Computed values

Zn₂Si₂P₃As in #5, Se at the As position (SeAs), site fraction 1/4
functional: HSE06
calculated largest eigenvalue gap in the neighborhood of the Fermi level: 1.606 eV
calculated gap between the highest occupied and lowest unoccupied levels: 0.000 eV

monoclinic indium germanate, Ca at the In position (CaIn), site fraction 1/6
functional: r2SCAN+rVV10
substitution energy: -1.22 eV

Ti₃SiO₈ in #8, neutral Ti-site vacancy (VTi) (4-fold site), 36-atom supercell, elemental reference states
functional: HSE06
remark: doubtful: it includes the strain energy of another functional's geometry
defect formation enthalpy ΔHf: 16.00 eV

Cd5S3Te2 in Cm, neutral S vacancy (site 2 of 3), 30-atom cell, from the pure elements
functional: r2SCAN+SOC
remark: doubtful: it includes the strain energy of another functional's geometry
defect formation enthalpy ΔHf: 3.06 eV

(001) Ti₃TaMo₈ surface in #71, 14.3 Å thick layer
functional: HSE06
density of electronic states g(E) within roughly 0.2 eV on either side of the Fermi level: 0.755 states/eV per atom

dinickel boride in #140, Cd at the Ni position (CdNi), site fraction 1/16
functional: r²SCAN
density of electronic states g(E) within roughly 0.4 eV on either side of the Fermi level: 0.566 states/eV per atom

(100) RbBaBr₃ surface in #59, 9.8 Å thick layer
functional: LDA
remark: doubtful: it includes the strain energy of another functional's geometry
γ_surf: 0.27 J m-2

Ti₄Al₃ in #65, Zn at the Al position (ZnAl), site fraction 1/12
functional: r2SCAN+rVV10
density of electronic states g(E) within roughly 0.4 eV on either side of the Fermi level: 0.641 states/eV per atom

lead(II) oxide in #186, nanosheet, number of layers: 2
functional: vdW-DF-cx
remark: doubtful
E_vac − E_CBM: 2.32 eV

(010) AgSnMnTe₃ surface in #11, 8.1 Å thick layer
functional: r²SCAN
magnetic moment: 0.67 Bohr magnetons per atom

nickel dioxide in #186, nanosheet, 1 monolayer
functional: r2SCAN+rVV10
orientationally averaged effective hole mass (harmonic average): 3.474 mₑ

(110) SrCaGa₂ surface in #38, 9.1 Å thick layer
functional: PBEsol
density of electronic states g(E) within roughly 0.2 eV on either side of the Fermi level: 0.668 states/eV per atom

InGa2As3 in Pmm2, Pb substituting for Ga (site 2 of 3), 1 in 8
functional: r²SCAN
lattice parameter a: 4.167 angstrom
b: 12.47 angstrom
lattice constant c: 5.897 angstrom
average distance from the impurity site to the 4 nearest atoms: 2.747 angstrom
change in cell volume per atom: 4.032 %

(112̄0) YScAu₂Ge₂ surface in #156, 8.7 Å thick layer
functional: rev-vdW-DF2
remark: doubtful: it includes the strain energy of another functional's geometry
γ_surf: 1.42 J m-2

IrCo₆Pt in #47
functional: PBEsol
lattice parameter a: 2.588 angstrom
b: 5.197 angstrom
lattice constant c: 6.902 angstrom

(010) UFeSi surface in #62, 3.8 Å thick layer
functional: r²SCAN
density of electronic states g(E) within roughly 0.2 eV on either side of the Fermi level: 1.098 states/eV per atom